HSE06 gives Co8RuS8 (Fm-3m) a computed direct band gap of 0.30 eV.
r²SCAN+U gives K2Np3O12Sc (#12) a largest spin magnetic moment in an atom-centered sphere of 0.96 μB, a splitting between spin-up and spin-down bands averaged over the top 1 eV of filled states of 0.020 eV, a mean spin splitting ⟨ΔEs⟩ of the empty bands (lowest 1 eV) of 0.022 eV and a stabilization energy of the best altermagnetic state over the best competing magnetic state of -0.1 meV per magnetic atom.
r2SCAN predicts that Au4Ga2Sr3 (#12) has a resistivity × MFP, worst axis of 34.9 ×10⁻¹⁶ Ω m².
r²SCAN+U gives EuFeO7P2 (#2) a distance to the convex hull of 15 meV/atom and a crystal density of 4.72 g/cm3.